Simulation summary

Si(100)-(2×1):H surface (initially one H per dimer atom) with HF added at a coverage of 1.7 nm⁻², recoil ejection of H from the surface, kick along the outward normal to the H atom, which has 1 H-Si bond to the surface and is outermost, 1.18 nm² cell at 0 K, one trajectory after a recoil of 3.699 eV by r²SCAN molecular dynamics → peak magnitude of the restoring force acting on the H recoil 2.96 eV/Å, vertical rise Δz of H at maximum force 0.53 Å, outgoing angle θ_out measured from the normal as the H gets clear of the surface 25 degrees, tangential kinetic energy of the hydrogen atom as it breaks free of the surface 0.04 eV, substrate kinetic energy as the hydrogen atom escapes from the surface 0.03 eV, largest slab-atom displacement at the moment the ejected H comes clear 0.07 Å